First-principles data

AcPd2Bi [Fm-3m] | DFT (r2SCAN) | magnetic moment 0.00 μ_B/atom
LiSnN [P63mc] | vdW-DF-cx | magnetic moment 0.00 μ_B/atom
Bh CoPt | DFT (r2SCAN) | magnetic moment 1.18 μ_B/atom; vs experiment: CoPt (L1_0, P4/mmm): saturation moment per atom 0.95 μB (sample only partially ordered, neutron diffraction)
BaHf(BO3)2 [R-3c] | hybrid DFT (HSE06) | magnetic moment 0.00 μ_B/atom
NdMg2Si2 [P4/mmm] | DFT (PBE) (remark: 4f moments left out) | magnetic moment 0.00 μ_B/atom
zinc blende silver(I) iodide | HSEsol | magnetic moment 0.00 μ_B/atom
Dy5Rh6Sn18 [F-43m] | DFT (r2SCAN) (remark: 4f moments left out) | magnetic moment 0.00 μ_B/atom
Pd5Bi2 [C2/m] | DFT (r2SCAN) | magnetic moment 0.00 μ_B/atom
HB3O4 [I212121] | DFT (r2SCAN) | magnetic moment 0.00 μ_B/atom
LuNi2Si2 [I4/mmm] | DFT (PBE) | magnetic moment 0.00 μ_B/atom
K2NiF4-type Sr2CoO4 | r2SCAN+rVV10 | magnetic moment 0.30 μ_B/atom
NaGd2ScS5 [Cmcm] | DFT (PBE) | magnetic moment 0.00 μ_B/atom
ZrNi2Si2 [I4/mmm] | r2SCAN+rVV10 | magnetic moment 0.00 μ_B/atom
Si2BON3 [R32] | DFT (r2SCAN) | magnetic moment 0.00 μ_B/atom
Lu2CoGe2 [C2/m] | DFT (r2SCAN) | magnetic moment 0.00 μ_B/atom
DyNiB4 [Cmmm] | DFT (PBE) (remark: 4f moments left out) | magnetic moment 0.00 μ_B/atom